DFT results

| formula | space group | system | experimental value | functional | remark | result |
|---|---|---|---|---|---|---|
| InN (10-10) surface | - | slab thickness = 9.1 Å | - | PBE | doubtful: it includes the strain energy of another functional's geometry | surface energy per unit area 1.28 J/m² |
| Ag2CuSn | P21/m | (010) surface, 6.9 Å film | - | PBE | - | work function φ 4.32 eV |
| 3C-SiC | - | - | Debye temperature 1200 K (3C) | Tersoff (force field) | - | Debye temperature from elastic constants 1130 K |
| trigonal PbGe2SeTe2 | #156 | neutral Ge antisite on the Pb site (GePb), 24-atom simulation cell, with respect to the elemental phases | - | r²SCAN | - | defect formation enthalpy ΔHf 0.87 eV |
| Ge7C | P-43m | neutral C vacancy, 32-atom cell, C-rich | - | BLYP | doubtful: it includes the strain energy of another functional's geometry | defect formation enthalpy ΔHf -0.59 eV |
| scheelite-type WBaO4 | - | - | - | HSE06@PBE | - | calculated band gap Eg 6.44 eV |
| orthorhombic NbTaHfC3 (010) surface | #44 | slab thickness = 4.5 Å | - | r2SCAN+D3(BJ) | - | mean density of states in a window of roughly ±0.2 eV centred on EF 0.370 states/eV per atom |
| trigonal Ag3Li3Cl5Br | #156 | neutral missing Li atom (VLi) (site 1 of 3), 36-atom simulation cell, with respect to the elemental phases | - | PBEsol | - | defect formation enthalpy ΔHf 3.35 eV |